DFT results

| compound | symmetry | method | modulus of the nickel nuclear quadrupole coupling e²Qq/h [MHz] | Ni NQR frequency ν_NQR (highest line) [MHz] |
|---|---|---|---|---|
| tetragonal Ti4NbNi | P4/mmm, tetragonal | r2SCAN meta-GGA | 4.48 | 2.24 |